Computed values

With rev-vdW-DF2, we obtain for CH<sub>3</sub>I on the Al-terminated (10-11) surface of Ni<sub>2</sub>Al<sub>3</sub> (remark: this method missed its lab check) an adsorption energy, with more negative values meaning stronger binding of -0.67 eV and a formation energy w.r.t. CH<sub>4</sub>(g) + HI(g) + H<sub>2</sub>(g) of -0.01 eV.
Calculations on an N atom (in C2H6N; bonded to 2 C, and to Zr of the surface; N-C 1.43 to 1.45 Å, N-surface Zr 2.13 Å) of the adsorbed product of the step Hf(NMe2)3* → Hf(NMe2)2* + NMe2* (earlier: Hf(NMe2)4 dissociates at its bond to NMe2) on clean (-111) face of ZrO<sub>2</sub> in the monoclinic phase (coverage 0.75 per nm²) with HSE06 ΔSCF on r2SCAN+rVV10 geometries (remark: not checked against measurements; the product may have lower forms) yield a N 1s CLS vs. the N site with one Hf and 2 C as bonded neighbours in gas-phase TDMAHf of -0.32 eV.
Calculations on the entrance-channel complex of the gas-phase Nb(OH)2F3 + H2O → Nb(OH)3F2 + HF protolysis (in the singlet electronic state) with PBE0-D3(BJ)//ωB97X-D3(BJ) (remark: not checked against measurements) yield an enthalpy relative to the separated reactants at 298 K of -59.2 kJ/mol.
With ωB97M-V/C-PCM//B3LYP-D4, we obtain for the breaking of the Si-O bond of Si(NH<sub>2</sub>)<sub>3</sub>-OSiH<sub>3</sub> by HF together with HCl in water (silicon oxynitride cluster model) (3 further explicit waters, etchant at 1 mol/L, its parts already together, associative path) (remark: this method missed its lab check; probably overstates the barrier, as another protonated group would leave first) a maximum Gibbs energy rise from the reactants or any on- or off-path minimum to a later transition state at 25 °C of 95.4 kJ/mol and a log10 of the Eyring rate constant per bond (s⁻¹) at 25 °C and 1 M preassociated etchant of -3.9.
Calculations on a free-standing (001) film of 6 cation layers cut from monoclinic (P21/c) HfO2 (2×1 cell, bare, doped with 2 In for Hf and 1 O vacancy per 53 Å² cell, dopants in the second cation layer) with r2SCAN+rVV10 (remark: not checked against measurements; the k-mesh can miss a band edge) yield an IP (surface near the dopants) of 7.38 eV, an ionisation potential of the surface furthest from the dopants of 7.01 eV, an electron affinity E<sub>ea</sub> of the film face nearer the dopant atoms of 4.40 eV, an electron affinity χ on the far side of the film of 4.03 eV and a theoretical electronic band gap (counting any surface states) of 3.0 eV.
Calculations on a Zn atom (in C2H5Zn; bonded to C, and to 5 Cu of the surface) of the adsorbed product of the step ZnEt2 → ZnEt* + Et* on bare Cu(110) (coverage 0.93 per nm²) with r2SCAN on r2SCAN+rVV10 geometries (remark: the product may have lower forms) yield a Bader atomic charge q(Zn) in the electronic ground state of 0.42 e, a final-state Bader charge of Zn, including the core-hole charge of 0.70 e and a number of electrons gained by the adsorbate on core-hole formation from Bader analysis, which overestimates the charge transfer of 0.78.
With rev-vdW-DF2, we obtain for the elementary step *N<sub>2</sub>O → *NO + *N on Rh(111) in the presence of 1.9 adsorbed MeCp per nm² (1.57 nm² cell) (remark: this method missed its lab check on clean surfaces' barriers) a forward activation barrier from the adsorbed reactant of 0.33 eV, an E<sub>a</sub> of the reverse step, with the products adsorbed apart as the reference of 2.10 eV and a transition-state level on the energy profile, with the gas-phase reactant as zero of -0.50 eV.
Calculations on the etch step CH2F2(g) → CH2F (on 1 Si) + F (on 1 Si) (CH2F2 breaking its C-F bond) on clean Si(111)-(2×2) adatom–rest-atom surface (1.54 nm² cell) with RPBE//r2SCAN+rVV10 (remark: not checked against measurements) yield an intrinsic activation energy (relative to the adsorbed reactant) of 0.82 eV, a relative energy of the transition state, with the separated reactants as zero of 0.90 eV, a backward reaction barrier of 3.56 eV and a maximum energy climb along the reaction path, from any state to a later one of 0.90 eV.
With rev-vdW-DF2, we obtain for HCOOH(ads) → CHOH(ads) + O(ads) on Ru(0001) at a CH<sub>2</sub>CHCHCH<sub>2</sub> precoverage of 2.0 nm⁻² (1.02 nm² cell) (remark: this method missed its lab check on clean surfaces' barriers) a forward activation barrier from the adsorbed reactant of 0.77 eV and a transition-state energy relative to that on the clean surface, both referenced to the gas phase of 0.19 eV.
With DFT (PBEsol), we obtain for the band of the bend of OH bonded to Ga (one mode per cell) at the reacting site before the step O-H* + Si2Cl6 → O-Si(SiCl3)Cl2* + HCl (SiCl3 = trichlorosilyl) on amorphous InGaZnO4 with 6.9 OH per nm² (1.2 nm² cell) (remark: not checked against measurements; one small patch, and a learned potential made the glass) an absolute IR intensity A per cell (E-field perpendicular to the surface) of 17 km/mol.
Calculations on the protolytic elimination of HCl from Ta(CH<sub>3</sub>)<sub>3</sub>Cl<sub>2</sub> + HCOOH to form Ta(HCOO)(CH<sub>3</sub>)<sub>3</sub>Cl in the gas phase with r2SCAN-D4//ωB97X-D3(BJ) (remark: the same calculation in ωB97M-V missed its lab check on activation energies; the saddle lies below the separated products) yield an enthalpy barrier at 298 K with respect to the free reactants on the singlet potential energy surface of -10.5 kJ/mol.
With binary-encounter-Bethe (BEB) theory on G0W0 levels//ωB97X-D3(BJ), we obtain for gaseous SnClI3 (name: chlorotriiodotin) (remark: not checked against measurements) an electron collisional ionisation rate coefficient in a Maxwellian plasma with kT_e = 2 eV of 9.8e-16 m³/s, an electron collisional ionisation rate coefficient in a Maxwellian plasma with kT_e = 3 eV of 7.6e-15 m³/s, an electron collisional ionisation rate coefficient in a Maxwellian plasma with kT_e = 5 eV of 4.5e-14 m³/s and an electron collisional ionisation rate coefficient in a Maxwellian plasma with kT_e = 10 eV of 2e-13 m³/s.
With r2SCAN with a full core hole, we obtain for an O atom (neighbours Ga at 1.77 Å (which has 3 O), Zn at 1.96 Å (4 O), Zn at 2.02 Å (4 O); 1.86 Å from the defect) at an O vacancy (charge +2; the missing O was bonded to 1 Ga and 2 Zn; nearest metals Zn at 2.0 Å, Ga at 2.0 Å, Zn at 2.5 Å, Zn at 3.2 Å and Ga at 3.2 Å) in amorphous Ga-Zn-O with Ga:Zn = 1:5 (1 eV broadening, energy scale calibrated to ZnO's measured peak) (remark: such values missed their lab check; a learned potential made the glass) an O K-edge XAS peak position (5th of 5 peaks) of 546.2 eV.
Calculations on an O atom (bonded to 1 In and 3 Zn at 1.94 to 2.24 Å) in amorphous In-Zn oxide (In:Zn = 1:3) (defect-free, quenched sample 5) with LAK on r2SCAN geometries (remark: such values missed their lab check; a learned potential made the glass) yield a ¹⁷O C_Q of -2.43 MHz.
Calculations on CH3C(C)(O)O adsorbed on Ir(100) with rev-vdW-DF2 yield a sum of net atomic Bader charges over the adsorbate of -0.97 e, an adsorbate-induced work function change, one adsorbate per 1.19 nm² of -0.24 eV and a highest harmonic vibrational frequency of the adsorbate of 3045 cm^-1.
With HSE06 on r2SCAN geometries, we obtain for a Ga atom (bonded to 4 O; 3.49 Å from the defect) at an O vacancy holding one H (charge -1; as H on metal; the missing O was bonded to 1 In, 1 Ga and 1 Zn; nearest metals Ga at 1.7 Å, In at 2.0 Å, Zn at 2.2 Å, Ga at 3.2 Å and Ga at 3.7 Å) in amorphous In-Ga-Zn-O (In:Ga:Zn = 1:4:1) (remark: such values missed their lab check; a learned potential made the glass; metals trap two of the electrons, and in HSE06 such forms are almost never as stable as charge +1) a C_Q (e²qQ/h) of ⁷¹Ga of -15.2 MHz.
With DFT (r2SCAN), we obtain for interstitial H near the interface of HfO2/SiO2 on Si(110) (0.6 Å into the Si from interface 1, the upper (110) face of Si against SiO2, bonded to 1 Si at charge +1, bonded to 1 Si at charge -1) (remark: one site in one model; shallow levels aren't counted; its depth differs with its charge) a q(E<sub>F</sub> = E<sub>VBM</sub>), Si of 1 e and a stable charge q with the Fermi energy at the bottom of the Si conduction band of -1 e.
Calculations on AlMo<sub>3</sub> (space group Pm-3n, #223) (Cr3Si-type structure, in tension along [110], other stresses relaxed) with DFT (r2SCAN) yield a Mo-Al bond length (most elongated bond of this type) under a tensile strain of 12.5% of 3.033 Å, a Mo-Al bond length (most elongated bond of this type) under a tensile strain of 15% of 3.083 Å, a Mo-Al bond length (most elongated bond of this type) under a tensile strain of 17.5% of 3.130 Å, a Mo-Al bond length (most elongated bond of this type) under a tensile strain of 20% of 3.176 Å, a Mo-Al bond length (most elongated bond of this type) under a tensile strain of 22.5% of 3.227 Å and a Mo-Al bond length (most elongated bond of this type) under a tensile strain of 25% of 3.272 Å.
Calculations on TiSi<sub>2</sub> (Strukturbericht C54), (131) twin boundary, W on Si site (one solute atom per 0.73 nm², with a the shortest axis and c the longest) with DFT (r2SCAN) (remark: not checked against measurements) yield a solute-induced change in the work of separation per solute atom in the Rice-Wang model, lowest-energy site on either fracture surface (negative = embrittling) of 0.13 eV, a change in the Griffith work of interfacial separation due to the solute (most stable site on either fracture surface) of 0.03 J/m^2 and a free-surface segregation energy ΔE<sub>seg</sub>^FS in TiSi<sub>2</sub>, relative to the solute on a substitutional bulk site, for the most stable site on either fracture surface (negative = segregation favored) of -0.79 eV.
With r2SCAN+rVV10, we obtain for the reaction Si-C + HCl → Si-Cl + H-C of one molecule with one Si-C bond in a-SiOC (9 at.% C, H-free, Si<sub>42</sub>C<sub>10</sub>O<sub>64</sub> supercell) (at one 1.89 Å bond picked as typical, with the attacked Si bonded to 2 O and 2 C, and the leaving C to 4 Si at angles of 84°, 103° and 112° to the bond, at the transition state) (remark: the glass is a bond-switching model; other bonds change too) a q<sub>Bader</sub>(attacked Si) of 3.02 e, a q<sub>Bader</sub>(leaving C) of -2.24 e, an AIM charge on the chlorine atom from the reactant molecule of -0.64 e and a q<sub>Bader</sub>(transferred H) of 0.09 e.
Calculations on diffusion of interstitial Mo in C (space group Fd-3m, #227) (path: the lowest for long-range travel, charge 0) with DFT (r2SCAN) (remark: this method missed its lab check) yield a migration volume ΔV<sub>m</sub> = ∂E<sub>m</sub>/∂P of 1.4 Å³, a biaxial strain sensitivity of the activation energy for migration, (001) plane, tension positive, signed minimum over orientations of -322 meV/%, a maximum ∂E<sub>m</sub>/∂ε<sub>biax</sub> over orientations, (001) plane, tensile strain positive of 65 meV/%, a minimum strain derivative of the migration barrier over orientations, uniaxial stress along [110] (tensile strain positive) of -302 meV/% and a highest change in migration barrier per unit tensile strain over all orientations, uniaxial stress along [110] of 154 meV/%.
Calculations on monoclinic (P21/c) Hf0.5Zr0.5O2 with Ba on 6.25% of the cation sites and Nb on 12.5% of the cation sites (stress-free, one quasi-random Hf13Zr13Nb4Ba2O64 cell) with hybrid DFT (HSE06) (remark: not checked against measurements; the monoclinic phase is strongly distorted) yield a theoretical electronic band gap (counting any defect levels) of 4.4 eV.
With hybrid DFT (HSE06), we obtain for the Mn-Ge pair (Mn<sub>Ga</sub>–Ge<sub>Ga</sub>) in GaN (charge +1, spin 2, about C1 symmetry, nucleus: Mn with 4 N at 1.92 to 2.08 Å, part of the defect and with the most spin) (remark: transition-metal guests' couplings missed their lab check; the orbital term is left out, and may be large) a lowest-magnitude ⁵⁵Mn principal HFCC A<sub>ii</sub> of -48.0 MHz, a manganese-55 hyperfine tensor eigenvalue with the second-largest absolute value of -85.9 MHz, a ⁵⁵Mn hyperfine matrix eigenvalue with the largest absolute value of -146 MHz and a core-polarization (CP) term of the ⁵⁵Mn isotropic HFCC of -237 MHz.
With rev-vdW-DF2, we obtain for a single Co adatom on bare GaAs(110) (remark: the same calculation in r2SCAN+rVV10 missed its lab check on barriers; the adatom is metastable, as it's lower once it enters or rearranges the surface; it may sink or react before it hops; it lies within the top layers, so is no ordinary adatom; the saddle lies beneath the surface) an adatom migration barrier for hopping in the second most favourable direction of 0.669 eV.